| Crystal | Symmetry | Case | Theory | Maximum host-atom displacement Δr_max [Å] |
|---|---|---|---|---|
| Rb2KAg3Sb2 | R-3m | neutral K-on-Ag antisite, 32-atom cell | r²SCAN | 0.494 |